Formula	Case	Method	Remark	Result
a-SiO2 (4.1 OH/nm²)	band of the bend of OH bonded to Si (mixed with the Si-O stretch of OH bonded to Si; the lower in wavenumber of 2 such; one mode per cell) at the reacting site before the step O-H* + O-SiH3* → (O)2SiH2* + H2 (earlier: SiH3(NiPr2) binds at O-H and loses NiPr2 as HNiPr2), cell area 1.5 nm²	rev-vdW-DF2	such values missed their lab check in r2SCAN+rVV10; one small patch, and a learned potential made the glass	vibrational frequency in the harmonic approximation 966 cm-1
amorphous Al2SiO5 with one added Rh atom	most stable site in each amorphous cell, cell-averaged	DD-PBE0 on r²SCAN geometries	not checked against measurements; a learned potential made the glass	charge-state transition level (3+/2+) referenced to the VBM 1.85 eV; charge-state transition level (2+/+) referenced to the VBM 3.39 eV; charge-state transition level (+/0) referenced to the VBM 4.88 eV; charge-state transition level (0/-) referenced to the VBM 5.43 eV